First-principles data

Sc2O3 (R-3c, no. 167), As_O center, 1-in-24 replacement
functional: PBE
substitution energy: 8.55 eV

BiSb3Se2Te4 (Pm, no. 6), 2D sheet, 2-layer
functional: HSE06@PBE
CBM depth below vacuum: 4.22 eV

Ge3C (P3m1, no. 156)
functional: LDA
softest optical mode frequency at q = 0 (negative if unstable): 64.25 1/cm

ZnIn2Te2Se2 (Fmm2, no. 42)
functional: r²SCAN
density: 5.409 g/cm3
mean nearest-neighbor separation: 2.572 angstrom
cell length a: 8.408 angstrom
b-axis lattice constant: 8.748 angstrom
lattice parameter c: 11.82 angstrom
average distance from Se to its 3 nearest neighbors: 2.583 angstrom

InGaAl2P3As (Ima2, no. 46)
functional: PBE
average distance from In to its 4 nearest neighbors: 2.561 angstrom

pyrite-type CdS2, Br_S center, 1-in-16 replacement
functional: r²SCAN
cell length a: 6.391 angstrom
average nearest-neighbor distance at the doped site: 2.778 angstrom
relative variation of the volume per atom: 1.996 %

Mn3Co2IrGe6 (Cmmm, no. 65)
functional: PBEsol
remark: doubtful: the cell and its end members may not have kept one structure
E_mix (ref. MnCoGe2 and MnIrGe2, both P6/mmm): -16.47 meV per atom

Ti2NCl (P-3m1, no. 164)
functional: MACE-MPA-0 (machine-learned potential)
remark: doubtful: it relaxed to a cell whose proportions differ from the given one's by over 8%
arithmetic mean of the Voigt and Reuss shear moduli: 61.04 GPa
isotropic Young's modulus in the Voigt–Reuss–Hill (VRH) scheme: 154.0 GPa
elastic tensor component C11: 237.1 GPa
elastic tensor component C12: 53.07 GPa
elastic tensor component C13: 46.56 GPa
elastic tensor component C33: 205.8 GPa

HfSnS2Se2 (P2/m, no. 10), 2D sheet, 2-layer
functional: PBE
work function φ: 6.02 eV

Hf3TiS8 (P2/m, no. 10), neutral V_Hf center (site 3 of 3), 24-atom supercell
functional: r2SCAN+D3(BJ)
remark: doubtful: the moment doesn't fit the electron count, so bands are partly filled on this k-mesh
total magnetization of the cell: 3.778 Bohr magnetons
maximum atom-resolved spin moment: 0.401 Bohr magnetons

Cr2NCl (P3m1, no. 156), (11-20) surface, 4.7-Å-thick slab
functional: PBEsol
remark: doubtful
near-Fermi-level density of states (DOS, window half-width ≈ 0.2 eV): 0.992 states/eV per atom

La2YScO6 (Cm, no. 8)
functional: LDA
theoretical bandgap energy: 3.45 eV

Pt2Ga3 (P-3m1, no. 164), (0001) surface, 5.3-Å-thick slab
functional: PBE
remark: doubtful
near-Fermi-level density of states (DOS, window half-width ≈ 0.2 eV): 0.288 states/eV per atom

CoAuCu2Sn4 (P3m1, no. 156)
functional: PET-OMat-S (machine-learned potential)
K_0: 84 GPa

ZrSnS4 (P2/m), sheet, 2 layers
functional: PBE+D3(BJ)
remark: doubtful: the gap is so narrow that the bands may be inverted
directionally averaged hole effective mass (harmonic mean): 0.331 m₀

Ti2InN3 (P-3m1, no. 164), (10-10) surface, 5.3-Å-thick slab
functional: PBEsol
surface energy per unit area: 1.66 J/m2